Calculated properties

tricobalt nitride [P6_322]
functional: GGA-PBEsol
electronic DOS in a window of about ±0.2 eV centered on the Fermi energy: 1.212 states/eV per atom
spin polarization P close to the Fermi level: -42.86 %
maximum local spin moment: 0.834 μ_B